Calculated properties

* S3SeVW [P3m1, #156]: PBE+D3(BJ) density of states within about 0.2 eV of the Fermi energy 0.248 states/eV per atom, spin polarization near the Fermi level -29.62 %, maximum site-projected spin moment 0.654 μB